Simulation summary

[r2SCAN on HSE06 geometries] m-ZrO₂, Si atom occupying a Zr lattice site, charge -1, spin 1/2, about C1 symmetry, nucleus: Zr with 7 O at 2.04 to 2.28 Å, 3.46 Å from the atom with the most spin (remark: the isotropic part is numerically unsure by about 3 MHz; the isotropic part lacks core polarization; in a test radical the isotropic part was over 25% off the all-electron value): a_iso(⁹¹Zr) = -7.22 MHz